Simulation summary

Fe2Ga3 (space group P-3m1), (0001) surface plane, thickness t = 19.5 Å
functional: HSE
remark: doubtful: it includes the strain energy of another functional's geometry
γ_surf: 1.60 J/m2